Computed values

1. C14 ReBe<sub>2</sub>: r2SCAN + Boltzmann transport (remark: this method missed its lab check) electrical resistivity due to phonon scattering at 673 K, current along a 43.1 μΩ-cm, ρ<sub>ph</sub> along the c axis at 673 K 29.5 μΩ-cm, average electrical resistivity over crystal directions at 673 K, phonon scattering only 37.4 μΩ-cm